DFT results

Calculations on SrMgInAg (I4/mmm) with AM05 (remark: doubtful: it includes the strain energy of another functional's geometry) yield an energy of mixing from SrMg2Ag and SrIn2Ag in the P4/mmm structure of -28.85 meV/atom.